Simulation summary

| compound | case | theory | remark | E(triplet) − E(singlet) [eV] |
|---|---|---|---|---|
| substrate-free ZrO2 film with a thickness of 4 cation layers, cut parallel to the (111) plane of the polar Pca21 crystal | polar axis ∥ c, adsorbate-free | r²SCAN+rVV10 | not checked against measurements; rough | 4.3 |
| a free-standing (0001) film of 5 cation layers cut from wurtzite (P63mc) GaN | bare | r²SCAN+rVV10 | not checked against measurements; unsure, as the film's gap is nearly or fully closed in r2SCAN+rVV10; only metastable; rough | 1.2 |
| slab model of the monoclinic HfO2 (111) surface (P21/c, free-standing, 5 cation layers) | 1 O_ads (peroxide)/49 Å² on each face | r²SCAN+rVV10 | not checked against measurements; rough | 3.3 |
| substrate-free Hf0.5Zr0.5O2 film with a thickness of 2 cation layers, cut parallel to the (010) plane of the polar Pca21 crystal | polar axis c, Hf and Zr in alternate planes, in-plane lattice relaxed, with areas as cut, bare | r²SCAN+rVV10 | not checked against measurements; the film left that phase as it relaxed, and what it became depends on the search; rough | 4.2 |